DFT results

| crystal | space group | method | result |
|---|---|---|---|
| C₁₇H₁₈O | P1̄, no. 2 | r²SCAN+rVV10 | C–H nearest-neighbor distance 1.08 Å; C–O nearest-neighbor distance 1.22 Å; C–C nearest-neighbor distance 1.39 Å |
| NpNaRb₂Cl₆ | P2₁/c, no. 14 | r²SCAN+U | Np–Cl nearest-neighbor distance 2.74 Å; Na–Cl nearest-neighbor distance 2.77 Å; Rb–Cl nearest-neighbor distance 3.32 Å |